Calculated properties

formula & symmetry & system & theory & calculated E_g (direct) [eV] \\
\hline
Ca6Se3O2 & C2/m & biaxially strained by +0.5% in the (001) plane & GW (G₀W₀@HSE06) & 1.839 \\